First-principles data

H₃PO₄ attack on a Si(OH)₂F-OSi(OH)₃ cluster representing SiO₂ with Si–O bond rupture in aqueous medium, 3 further explicit waters, etchant at 1 mol/L, associative path by LC-ωPBE-D3(BJ)/SMD//B3LYP-D4 (remark: this method missed its lab check) → product-complex free energy at 25 °C, referenced to the free reactants 33.0 kJ/mol
the aqueous cleavage of the Si-N bond of Si(OH)2F-NHSiH3 (a cluster model of silicon nitride) by water (helped by NH3), 3 further explicit waters, etchant at 1 mol/L, associative path by ωB97M-V/SMD//B3LYP-D4 (remark: this method missed its lab check) → product-complex free energy at 25 °C, referenced to the free reactants -20.2 kJ/mol
HF attack on an In(OH)₂(H₂O)-PH₂ cluster representing InP with In–P bond rupture in aqueous medium, 3 further explicit waters, etchant at 1 mol/L, a path on which the metal first binds the new group by LC-ωPBE-D3(BJ)/SMD//B3LYP-D4 (remark: this method missed its lab check; includes the metal's uptake of water; the metal may hold too few waters) → product-complex free energy at 25 °C, referenced to the free reactants -3.3 kJ/mol
aqueous Ge–Si oxidation reaction between H₂SO₅ and the GeH(OH)₂–SiH₃ molecular cluster model of SiGe, 3 further explicit waters, etchant at 1 mol/L, its parts already together, multistep oxidation by r²SCAN-D4/SMD//B3LYP-D4 (remark: this method missed its lab check) → product-complex free energy at 25 °C, referenced to the free reactants -443.0 kJ/mol
cleavage of the In–O bond of the indium silicate cluster model In(OH)₂(H₂O)-OSi(OH)₃ by OH⁻ in water, 3 further explicit waters, etchant at 1 mol/L, hydrolysis by ωB97M-V/C-PCM//B3LYP-D4 (remark: this method missed its lab check; includes the metal's uptake of water; the metal may hold too few waters; forms with a further bridge, which can be much lower, were left out) → product-complex free energy at 25 °C, referenced to the free reactants -73.5 kJ/mol
attack of the HO₂⁻ anion on the Si-N bond of the silicon nitride model cluster Si(NHSiH₃)(OH)₂-NHSiH₃ in aqueous solution, cleaving it with the O-O bond of the anion preserved, 3 further explicit waters, etchant at 1 mol/L, associative path by r²SCAN-D4/SMD//B3LYP-D4 (remark: this method missed its lab check) → product-complex free energy at 25 °C, referenced to the free reactants -31.5 kJ/mol
aqueous SiF₃-CH(SiH₃)₂ + HF reaction (Si-C cleavage, SiC or SiCO cluster model), 3 further explicit waters, etchant at 1 mol/L, associative path by DLPNO-CCSD(T)/CBS//B3LYP-D4 plus ωB97M-V/SMD solvation (remark: this method missed its lab check) → product-complex free energy at 25 °C, referenced to the free reactants -65.3 kJ/mol
Si–Si bond oxidation in SiF₃-SiH₂F (Si cluster model) by aqueous HO₂⁻, 3 further explicit waters, etchant at 1 mol/L, multistep oxidation by PBE0-D3(BJ)/SMD//B3LYP-D4 (remark: this method missed its lab check) → product-complex free energy at 25 °C, referenced to the free reactants -624.8 kJ/mol
the aqueous cleavage of the In-As bond of In(OH)2(H2O)-AsH2 (a cluster model of InAs) by water, 1 further explicit water, in pure water, hydrolysis by ωB97M-V/SMD//B3LYP-D4 (remark: this method missed its lab check; a structure keeps a stray imaginary mode; includes the metal's uptake of water; the metal may hold too few waters) → product-complex free energy at 25 °C, referenced to the free reactants 51.9 kJ/mol
aqueous cleavage of the Si-O bond of SiF-O at a corner of the prism Si6O9, on the edge between its two triangles, whose other corners bear H (a cluster model of SiO2) by acid hydrolysis with H3O⁺, 3 further explicit waters, etchant at 1 mol/L, associative path by PBE0-D3(BJ)/SMD//B3LYP-D4 (remark: this method missed its lab check; probably too high, as the hydronium must stay beside the bond) → product-complex free energy at 25 °C, referenced to the free reactants 33.6 kJ/mol
aqueous cleavage of the Si-O bond of Si(OH)3-OGe(OH)3 (a cluster model of SiGe's oxide) by HF with HCl, 3 further explicit waters, etchant at 1 mol/L, its parts already together, associative path by PBE0-D3(BJ)/SMD//B3LYP-D4 (remark: this method missed its lab check) → product-complex free energy at 25 °C, referenced to the free reactants -11.3 kJ/mol
the aqueous cleavage of the Zr-O bond of Zr(OSiH3)2(OH)-OSiH3 (a cluster model of a silicate of Zr) by F⁻, 3 further explicit waters, etchant at 1 mol/L, a path on which the metal first binds the new group by PBE0-D3(BJ)/SMD//B3LYP-D4 (remark: this method missed its lab check; includes the metal's uptake of water; the metal may hold too few waters; forms with a further bridge, which can be much lower, were left out) → product-complex free energy at 25 °C, referenced to the free reactants -15.4 kJ/mol